First-principles data

Formula & Case & Method & Remark & Result \\
\hline
Ge(001)-(2×1):H surface, apart from the reacting sites & reaction GeCl4(g) → GeCl3* + Cl* (dissociative adsorption; GeCl3 goes to the Sn atom and Cl to the Ge atom) at neighbouring atoms of two dimers in one row (bare Ge and bare Sn), surface cell area 2.56 nm² & HSE06-D3(BJ)//r2SCAN+rVV10 with a ωB97M-V cluster correction & not checked against measurements & E$_{ads}$ of the unreacted molecule (negative = bound) -0.63 eV; E(product) − E(separated reactants) -2.60 eV \\
Ge(111) covered by 1 ML H (one per top Ge atom) & etch step (*Ge)3Ge(CH3) + HCl(g) → (*Ge)2GeCl(CH3) + *GeH (HCl breaking the Ge-Ge back bond), surface unit cell of 1.25 nm² & HSE06-D3(BJ)//r2SCAN+rVV10 & not checked against measurements & adsorption energy E$_{ads}$ prior to reaction, with negative values for exothermic adsorption -0.20 eV; energy of the product relative to the separated reactants 0.50 eV \\
amorphous HfF4 & ligand transfer F* + B(CH3)3 → CH3* + BF(CH3)2, which hands CH3 to a top Hf atom (originally bonded to 6 F), 1.39 nm² cell & rev-vdW-DF2//r2SCAN+rVV10 & not checked against measurements; one site of one small amorphous model & adsorption energy E$_{ads}$ prior to reaction, with negative values for exothermic adsorption -0.38 eV; E$_{rxn}$, isolated reactants to isolated products 0.76 eV; final-state energy before desorption, relative to the separated reactants 0.27 eV; energy of the desorbed gaseous product relative to its adsorbed state 0.49 eV \\
a-Si$_{3}$N$_{4}$ (NH$_{2}$ areal density = 4.3 nm⁻², NH areal density = 4.3 nm⁻²) & etch step (*N)2(*NH)Si(OH) + H2O(g) → (*N)2Si(OH)2···*NH2 (H2O adding across the Si-N back bond (to *NH), with a neighbouring group of the surface as the proton's relay), Si site, starting neighbours O 1.64 Å, N 1.71 Å, N 1.79 Å, N 1.86 Å, 1.16 nm² surface cell & HSE06-D3(BJ)//r2SCAN+rVV10 & not checked against measurements; one patch of a glass that a learned potential made; one site of one small amorphous model; the surface is metastable, as it has a lower form & adsorption energy ΔE$_{ads}$ of the unreacted species (more negative = more strongly bound) -0.75 eV \\